Within DFT-PBEsol, AuZr2B2 [Cmmm] (in the Ti2AuB2 lattice) is found to have an electron-phonon coupling constant λ of 0.351 and an electrons' mean free path at 300 K of 11.48 nm.

VP4 [C2/c] was studied in DFT-HSE06, where its lowest optical phonon at the zone centre (negative if imaginary) equals 119.6 cm⁻¹.

Al2InP3 [P3m1] ((0001) in-plane biaxial strain of -0.5%) was studied in DFT-PBEsol, where its energy relative to the unstrained cell equals 0.610 meV/atom and its mean in-plane stress, positive in tension equals -0.851 GPa.

Within DFT (LDA), PbGaIO6 [P312] is found to have a mean electronic relative permittivity of 4.556 and a long-wavelength refractive index (mean over directions) of 2.135.

Within TASK, InSr2SbO6 [C2/m] (remark: doubtful) is found to have a hole mass (harmonic mean over directions) of 1.756 m_e.

SrMgS2O8 [P-3m1] was studied in DFT-HSE06, where its volume equals 13.3 Å³/atom.

Within WC, W5V3 [Im-3m] (remark: doubtful: it includes the strain energy of another functional's geometry) is found to have a formation energy of -0.08 eV/atom.

Within GAM, Al2SnTe [I-42d] (remark: without LO-TO splitting) is found to have a highest zone-center phonon of 318 cm-1.